First-principles data

chemisorbed O on 1 ML Ru/Ir(111) by BEEF-vdW (Quantum ESPRESSO) => adsorption energy E_ads of O at 1/4 monolayer -2.72 eV, adsorption energy E_ads of the O added between 1/4 and 1/2 ML -2.15 eV, adsorption energy of oxygen on increasing the coverage from 1/2 to 1 ML -1.57 eV, work-function change Δφ at 1/4 monolayer 0.25 eV